| Compound | Symmetry | Functional | Density of B p states at the Fermi level [per eV per atom of any kind] |
|---|---|---|---|
| YOsB2 | Pnma | r²SCAN | 0.093 |
| Re2B3 | P63/mmc | r²SCAN | 0.046 |
| Y3BeB5 | P-62m | r²SCAN | 0.123 |
| LuRuB2 | Pnma | r²SCAN | 0.146 |